Computed values

We ran PBEsol on the (100) surface of FeMoSi2 [P21] (13.9 Å film) and found that its mean density of states in a window of roughly ±0.2 eV centred on E_F is 0.826 states/eV per atom, its spin polarization near E_F is -1.69 % and its largest single-site spin moment (m_max) is 1.452 μB.

We ran HSE06@PBE on a two-dimensional structure of HfSn₂Se₆ (hafnium tin selenide) [C2/m] (1 monolayer) and found that its E_vac − E_VBM is 6.30 eV.